DFT results

rMS-RPBEl gives CoNiB2 in Amm2, no. 38 a formation energy from the elements of -0.3 eV per atom. r²SCANh predicts that Li2InGaSe4 in I-4, no. 82 (at 8 GPa) has a calculated minimum direct band gap of 3.395 eV.